First-principles data

Compound & Case & Method & Remark & log10(rate on TiN(100) / rate on SiO$_2$) at 150 °C & log10(rate on TiN(100) / rate on SiO$_2$) at 250 °C & log10(rate on TiN(100) / rate on SiO$_2$) at 350 °C \\
\hline
clean TiN(100) vs. a-SiO$_2$ with 4.1 OH/nm² & initial uptake of tetrakis(dimethylamido)molybdenum with no inhibitor, precursor at 10 Pa & transition-state theory on optB88-vdW//r²SCAN+rVV10 (no better than guessing on published processes) & r2SCAN+rVV10 missed its lab check on sticking probabilities; first steps on ideal surfaces, not a film's selectivity; one patch of a glass that a learned potential made; the slab has a lower form; this approach missed its lab check on selectivity; uptake on SiO2 may be too high; uptake on TiN(100) may be too high & 0.0 & 0.0 & 0.0 \\